With r2SCAN, we obtain for monoclinic S3 Se1 Sn6 Te2 (C2/m, no. 12) a theoretical band gap of 0.0 eV.
With r²SCAN+SOC, we obtain for trigonal C2 Ga2 Mo3 V1 (P3m1, no. 156) a volume of 13 Å³/atom.
With r²SCAN+rVV10, we obtain for tetragonal Ga1 Nb1 O6 Pb2 (P4/mmm, no. 123) (remark: doubtful) a mean electron mass of 0.44 m_e.
With LDA, we obtain for Pb5Se3Te2 (Immm) (at 4 GPa) a volume of 27 Å³/atom.
Calculations on tetragonal Al2 As1 In2 Sb3 (P-4m2, no. 115) with B3LYP yield a theoretical band gap of 1.3 eV.
Calculations on NaRa2O6I (Fm-3m) with r²SCAN+D3(BJ) yield an energy of formation of -2.0 eV/atom.
Calculations on hexagonal N5 Ta2 Ti2 V1 (P-6m2, no. 187) with r2SCAN yield an energy of formation of -1.4 eV/atom.
Calculations on TlCdFI2 (P21/m) with r²SCAN+rVV10 (remark: doubtful: it relaxed to a cell whose proportions differ from the given one's by over 8%) yield a lowest optical phonon at the zone centre (negative if imaginary) of 32.26 cm⁻¹.